{"compound": "rhombohedral AlZnScO₄", "space_group": "R3m", "method": "DFT-PBEsol", "remark": "doubtful", "reciprocal of the direction-averaged inverse hole effective mass [mₑ]": 1.081}
{"compound": "orthorhombic NbInO₄", "space_group": "Cmmm", "method": "DFT-PBEsol", "reciprocal of the direction-averaged inverse hole effective mass [mₑ]": 1.916}
{"compound": "trigonal GaScN₂", "space_group": "P3m1", "system": "+3% biaxial strain in the (11-20) plane", "method": "DFT-PBEsol", "remark": "doubtful", "reciprocal of the direction-averaged inverse hole effective mass [mₑ]": 0.961}
{"compound": "tetragonal SrLi₄Se₂I₂", "space_group": "P4/mmm", "method": "LAK", "reciprocal of the direction-averaged inverse hole effective mass [mₑ]": 0.786}